Q: What does GFN1-xTB (tight binding) give for CuAu-ordered GaP₀.₅As₀.₅?
A: The lowest zone-center optical phonon frequency (negative if imaginary) is 75.24 cm⁻¹.